Simulation summary

crystal; symmetry; system; functional; remark; result
rhombohedral CoCuAl₅; R3m; -; EAM (force field); doubtful: it relaxed to a cell whose proportions differ from the given one's by over 8%; "elastic constant C44 34.62 GPa; Voigt-Reuss-Hill Poisson ratio ν_VRH 0.321; longitudinal sound velocity v_l (polycrystalline) 5.921 km s⁻¹; speed of sound (shear waves, polycrystal) 3.041 km s⁻¹; Debye temperature derived from elastic moduli 409.8 K"
trigonal TaSnS₃Se; P3m1; N replacing S (N_S) (site 2 of 3), site fraction 1/12; HSE06+D3(BJ); -; mean density of states in a window of roughly ±0.4 eV centred on E_F 0.214 states/eV per atom